According to r2SCAN+rVV10, a neutral Se vacancy (site 5 of 5) in NbMo3S3Se5 (Cm) (24-atom cell) has a mean radial displacement of the defect's first coordination shell (positive outward) of -0.031 Å and a displacement d_max of the most displaced host atom of 0.061 Å.
At the r²SCAN level, neutral Si on the Mo site in tetragonal C₂MoSi (#115) (supercell size: 32 atoms) shows a mean radial displacement of the defect's first coordination shell (positive outward) of -0.117 Å and a displacement d_max of the most displaced host atom of 0.127 Å.
According to r²SCAN, a neutral Sr vacancy in SrCaPd4In2 (P-6m2) (32-atom cell) has a mean radial displacement of the defect's first coordination shell (positive outward) of -0.060 Å and a displacement d_max of the most displaced host atom of 0.462 Å.
At the r2SCAN+D3(BJ) level, a neutral Se-on-S antisite in HfTiS2Se2 (P2/m) (24-atom cell) shows a mean radial displacement of the defect's first coordination shell (positive outward) of 0.035 Å and a displacement d_max of the most displaced host atom of 0.037 Å.
According to r²SCAN, a neutral Ni-site vacancy in tetragonal InMgNi₂ (#123) (supercell size: 32 atoms) has a mean radial displacement of the defect's first coordination shell (positive outward) of -0.039 Å and a displacement d_max of the most displaced host atom of 0.083 Å.
According to r²SCAN, neutral Si on the vanadium site in hexagonal SiTaV (#189) (supercell size: 27 atoms) has a mean radial displacement of the defect's first coordination shell (positive outward) of -0.010 Å and a displacement d_max of the most displaced host atom of 0.087 Å.
At the r²SCAN level, a neutral Si-site vacancy in tetragonal AgPt₅Si (#123) (supercell size: 28 atoms) shows a mean radial displacement of the defect's first coordination shell (positive outward) of -0.084 Å and a displacement d_max of the most displaced host atom of 0.087 Å.
According to r²SCAN, a neutral Ni-site vacancy in rhombohedral Al₄MnNi₂ (#166) (supercell size: 28 atoms) has a mean radial displacement of the defect's first coordination shell (positive outward) of -0.010 Å and a displacement d_max of the most displaced host atom of 0.091 Å.
At the r²SCAN level, a neutral P-site vacancy in cubic AlCr₆P (#200) (supercell size: 32 atoms) shows a mean radial displacement of the defect's first coordination shell (positive outward) of -0.038 Å and a displacement d_max of the most displaced host atom of 0.038 Å.
At the r²SCAN level, a neutral Pt-site vacancy (10-fold site) in monoclinic GeNi₅Pt₃Si₃ (#6) (supercell size: 24 atoms) (remark: doubtful: a label or description may not fit the structure that was computed) shows a mean radial displacement of the defect's first coordination shell (positive outward) of -0.134 Å.
At the r²SCAN level, a neutral Ti vacancy in Ti4PdS8 (F-43m) (52-atom cell) shows a mean radial displacement of the defect's first coordination shell (positive outward) of 0.126 Å and a displacement d_max of the most displaced host atom of 0.171 Å.
According to GGA-PBEsol, neutral Sc on the In site in orthorhombic Al₂InN₆Sc₃ (#47) (supercell size: 48 atoms) has a mean radial displacement of the defect's first coordination shell (positive outward) of -0.058 Å and a displacement d_max of the most displaced host atom of 0.060 Å.
According to r2SCAN+rVV10, a neutral Tl vacancy in TlSnCl3 (R-3) (30-atom cell) has a mean radial displacement of the defect's first coordination shell (positive outward) of -0.274 Å and a displacement d_max of the most displaced host atom of 0.713 Å.
According to r²SCAN, neutral Na on the Te site in rhombohedral AsNaTe₂Zr₂ (#166) (supercell size: 24 atoms) has a mean radial displacement of the defect's first coordination shell (positive outward) of 0.218 Å and a displacement d_max of the most displaced host atom of 0.242 Å.
According to r²SCAN, a neutral Rh-on-Pd antisite in Y4Rh3Pd (P4/mmm) (32-atom cell) has a mean radial displacement of the defect's first coordination shell (positive outward) of -0.028 Å and a displacement d_max of the most displaced host atom of 0.028 Å.
According to r²SCAN, a neutral Al vacancy (site 2 of 3) in YGaAl6N8 (P-42m) (32-atom cell) has a mean radial displacement of the defect's first coordination shell (positive outward) of 0.357 Å and a displacement d_max of the most displaced host atom of 0.361 Å.
According to r²SCAN, a neutral P vacancy in Ni7GaP2 (I4/mmm) (50-atom cell) has a mean radial displacement of the defect's first coordination shell (positive outward) of -0.051 Å and a displacement d_max of the most displaced host atom of 0.083 Å.
At the r²SCAN level, a neutral Ge-site vacancy in tetragonal Al₂AuBaGe (#107) (supercell size: 25 atoms) shows a mean radial displacement of the defect's first coordination shell (positive outward) of 0.104 Å and a displacement d_max of the most displaced host atom of 0.296 Å.
At the r²SCAN level, neutral Si on the Mo site (14-fold site) in tetragonal Mo₃Si₄ (#139) (supercell size: 35 atoms) shows a mean radial displacement of the defect's first coordination shell (positive outward) of 0.012 Å and a displacement d_max of the most displaced host atom of 0.046 Å.
At the r2SCAN+rVV10 level, a neutral S-site vacancy in hexagonal MoSTe (#187) (supercell size: 54 atoms) shows a mean radial displacement of the defect's first coordination shell (positive outward) of 0.147 Å and a displacement d_max of the most displaced host atom of 0.234 Å.
At the r²SCAN level, neutral Ge on the Si site (site 2 of 5) in trigonal GeSi₁₁ (#157) (supercell size: 36 atoms) shows a mean radial displacement of the defect's first coordination shell (positive outward) of 0.032 Å and a displacement d_max of the most displaced host atom of 0.035 Å.
At the r²SCAN level, a neutral La-site vacancy in tetragonal Ga₃La₂PdZn₄ (#115) (supercell size: 30 atoms) shows a mean radial displacement of the defect's first coordination shell (positive outward) of -0.021 Å and a displacement d_max of the most displaced host atom of 0.252 Å.
According to r²SCAN, a neutral Nb-site vacancy in tetragonal Mo₅NbW₄ (#123) (supercell size: 40 atoms) has a mean radial displacement of the defect's first coordination shell (positive outward) of -0.022 Å and a displacement d_max of the most displaced host atom of 0.031 Å.
According to r2SCAN+rVV10, a neutral Se-site vacancy (site 1 of 2) in monoclinic Mo₃Se₂Te₆W (#8) (supercell size: 24 atoms) has a mean radial displacement of the defect's first coordination shell (positive outward) of -0.017 Å and a displacement d_max of the most displaced host atom of 0.058 Å.